{"formula": "Cu2CdGeSe2S2", "sg": "C2", "case": "at 300 K", "xc": "r2SCAN", "lattice heat conductivity [W/mK]": 3.7, "isotopically pure κ_ph [W/mK]": 3.7, "κ_L at 100 nm grain size [W/mK]": 1.7, "lattice thermal diffusivity (D_lat) [mm²/s]": 2.0, "isochoric heat capacity per unit volume [MJ/(m³ K)]": 1.81, "specific-heat-weighted anharmonic phonon linewidth in percent of frequency": 3.3}
{"formula": "BiCuO2", "sg": "#11", "case": "at a temperature of 300 K", "xc": "r2SCAN+rVV10", "lattice heat conductivity [W/mK]": 5.4, "isotopically pure κ_ph [W/mK]": 5.4, "κ_L at 100 nm grain size [W/mK]": 3.4, "lattice thermal diffusivity (D_lat) [mm²/s]": 2.4, "isochoric heat capacity per unit volume [MJ/(m³ K)]": 2.22, "specific-heat-weighted anharmonic phonon linewidth in percent of frequency": 3.1}